| crystal | symmetry | system | method | result |
|---|---|---|---|---|
| (11-20)-oriented Ti3Pt3Ge2Si surface | P3m1 | 8.4 Å thick film | DFT-PBE | average nearest-neighbor distance 2.510 Å; slab thickness between the outermost nuclei 6.598 Å; shortest interatomic contact 2.425 Å |
| (11-20)-oriented Ti2CSn MAX phase surface | - | 4.8 Å thick film | DFT-PBE | density of states N(E) averaged over approximately EF ± 0.2 eV 0.496 states/eV per atom |